Simulation summary

formula & symmetry & case & functional & remark & result \\
\hline
CsAgZrTe2S & Cmcm & (010) surface & r²SCAN+rVV10 & - & surface energy 0.40 J/m2 \\
N$_{2}$O$_{7}$Ti & No. 36 & (100) facet & r²SCAN+U+rVV10 & - & surface energy 0.16 J/m2 \\
B$_{2}$N$_{3}$Sc$_{4}$ & No. 164 & (10$\bar{1}$3) facet & r²SCAN & - & surface energy 1.66 J/m2 \\
Cd$_{2}$F$_{2}$O & No. 73 & - & r²SCAN+rVV10 & - & energy of formation -1.99 eV/atom \\
KNdTe2 & R-3m & - & HSE06 & 4f levels left out & theoretical least direct gap 2.75 eV \\
Cl$_{6}$Cs$_{2}$GeMg & No. 38 & substitutional sulfur impurity at the chlorine site ($\mathrm{S_{Cl}}$) & the study of a defect (r²SCAN, against HSE06's band edges) & - & defect's formation energy in mid-gap, under the growth that favours it -0.11 eV \\
AlLi$_{2}$N$_{4}$ScSr$_{2}$ & No. 4 & - & HSE06 & - & theoretical least direct gap 3.42 eV; theoretical band gap with spin-orbit coupling 3.23 eV \\
IrO$_{6}$Pb$_{2}$ & No. 136 & - & r²SCAN & - & energy of formation -0.94 eV/atom \\
Ga$_{2}$InSc$_{2}$ & No. 127 & - & r²SCAN & - & mean energy of a set of vacancies 1.43 eV \\
Zr2AlGe2Sb & Cmcm & - & r²SCAN, with faces that a learned potential relaxed and DFT didn't & - & formation energy of a 5 nm particle, from slabs that a learned potential relaxed and DFT didn't -0.376 eV per atom \\
CsGaSeTe & No. 15 & - & HSE06 & - & theoretical least direct gap 2.84 eV; theoretical band gap with spin-orbit coupling 2.60 eV \\
AlLi$_{2}$Pd & No. 216 & - & r²SCAN & - & bulk modulus 73 GPa \\